DFT results

Hf3SnS4Se4 (P3m1), Br substituting for S (site 2 of 4), 1 in 12 by rev-vdW-DF2 (remark: doubtful) => cell spin magnetic moment 0.465 μ_B, largest single-site spin moment (m<sub>max</sub>) 0.082 μ_B
Ca2TaPt3Si4 (C222), Ni substituting for Pt (4-fold site), 1 in 9 by PBEsol => energy of substitution 1.16 eV
Co<sub>5</sub>Ni<sub>4</sub> (I4/mmm), Au<sub>Co</sub> center (next to 8 Co and 4 Ni), 1 out of 15 by r2SCAN (remark: doubtful) => cell spin magnetic moment 34.24 μ_B
LaZnSi (P6<sub>3</sub>/mmc), C<sub>i</sub>[0] center, supercell size: 36 atoms by MS1 => density of states N(E) averaged over approximately E<sub>F</sub> ± 0.4 eV 0.477 states/eV per atom